compound, space group, system, functional, remark, result
Sc2CrPt9, P4/mmm, "neutral Pt on the Sc site, 24 atoms per supercell", DFT-r2SCAN, -, DOS within ~0.4 eV of E_F 0.894 states/eV per atom; near-E_F spin polarization 19.51 %; net spin magnetic moment per cell 5.378 μB; highest spin magnetic moment among all atomic sites 3.396 μB
MgCu8In3, P3m1, "neutral Cu vacancy (site 1 of 4), 36-atom cell", DFT-r2SCAN, -, DOS within ~0.4 eV of E_F 0.279 states/eV per atom
Ti2VCN2, I4/mmm, -, DFT-r2SCAN, -, DOS within ~0.4 eV of E_F 0.410 states/eV per atom
Ca2Pt3PdGe4, P-4m2, "neutral Ca-site vacancy, 30 atoms per supercell", r²SCAN+D3(BJ)+SOC, -, DOS within ~0.4 eV of E_F 0.459 states/eV per atom
Nb2IrCo3, R-3m, -, EV93, -, DOS within ~0.4 eV of E_F 1.491 states/eV per atom
Zn3Ga3Al, R-3, "neutral Zn on the Ga site, 28 atoms per supercell", DFT-PBEsol, -, DOS within ~0.4 eV of E_F 0.294 states/eV per atom
Y5Si3, P63/mcm, "Pd substituting for Y (15-fold site), 1 in 20", DFT-PBEsol, -, DOS within ~0.4 eV of E_F 0.677 states/eV per atom
CuGaSn2O6, R3, -, DFT (LDA), -, DOS within ~0.4 eV of E_F 0.617 states/eV per atom
La3NiAl5, P31m, "Ge substituting for Al (9-fold site), 1 in 15", DFT-PBEsol, -, DOS within ~0.4 eV of E_F 0.667 states/eV per atom
TiPdGe, P-62m, -, DFT-HSE06, -, DOS within ~0.4 eV of E_F 0.348 states/eV per atom
Pd2Cu2Sn, C2/m, "Pt-for-Pd substitution, substituted fraction x = 1/12", DFT (LDA), -, DOS within ~0.4 eV of E_F 0.379 states/eV per atom
In4Ga3Te6Se, P-1, "neutral Se interstitial, 28 atoms per supercell", DFT-r2SCAN, -, DOS within ~0.4 eV of E_F 0.388 states/eV per atom
Ca4Au3Sb, I4/mmm, "neutral Au-site vacancy (14-fold site), 32 atoms per supercell", HSEsol, doubtful, DOS within ~0.4 eV of E_F 0.408 states/eV per atom
Mo4RuRh7Co4, Fmm2, -, DFT-r2SCAN, -, DOS within ~0.4 eV of E_F 0.921 states/eV per atom
CaPuO4, R-3m, "neutral O vacancy (10-fold site), 24-atom cell", DFT-r2SCAN, doubtful, DOS within ~0.4 eV of E_F 0.285 states/eV per atom; near-E_F spin polarization 100 %
Sc6SnSe5, C2/m, "Al-for-Sc substitution (site 1 of 2), substituted fraction x = 1/24", DFT-PBEsol, -, DOS within ~0.4 eV of E_F 0.493 states/eV per atom
Pt2AgSe4, I4_1/amd, "S-for-Se substitution, substituted fraction x = 1/16", SOGGA, -, DOS within ~0.4 eV of E_F 0.446 states/eV per atom
Au2AgCuIn2, P-4m2, "neutral Au on the Ag site, 24 atoms per supercell", DFT-HSE06, -, DOS within ~0.4 eV of E_F 0.321 states/eV per atom
NiAs-type aluminium arsenide, -, -, DFT (LDA), -, DOS within ~0.4 eV of E_F 0.236 states/eV per atom
Ca2PtNi3, R-3m, "neutral interstitial N atom, 24 atoms per supercell", HSEsol, -, DOS within ~0.4 eV of E_F 0.383 states/eV per atom
Hf4AlGaS, P-1, -, DFT-PBEsol, -, DOS within ~0.4 eV of E_F 0.607 states/eV per atom; enthalpy of mixing ΔH_mix from the C2/m end members Hf4Ga2S and Hf4Al2S 5.273 meV/atom
AuAgIn4, P4/mmm, "neutral Ag vacancy, 24-atom cell", DFT-PBEsol, -, DOS within ~0.4 eV of E_F 0.370 states/eV per atom
CrAl7, Fm-3m, "neutral Al-site vacancy (next to 10 Al and 2 Cr), 32 atoms per supercell", HISS, -, DOS within ~0.4 eV of E_F 0.305 states/eV per atom; near-E_F spin polarization 15.12 %; highest spin magnetic moment among all atomic sites 3.850 μB
Ni6AgBi, P4/mmm, -, SOGGA, -, DOS within ~0.4 eV of E_F 1.352 states/eV per atom; near-E_F spin polarization -22.26 %; highest spin magnetic moment among all atomic sites 0.213 μB